Computed values

cobalt disilicide in No. 225, cleavage along a (111) plane doped with Mo at Co sites, fluorite-type structure, 2.05 Mo per nm² (1 per 4 primitive surface cells), charge-neutral cell, cleaved between atomic planes 1.53 Å apart, Si-terminated on both sides by r²SCAN (remark: not checked against measurements) -> segregation energy per Mo atom from the bulk to the relaxed fracture surface (negative for an embrittler) -0.93 eV, relative change in relaxed W_sep vs. the pure crystal -9.1 %, Griffith work of fracture after relaxation (both fracture surfaces together) 3.05 J/m^2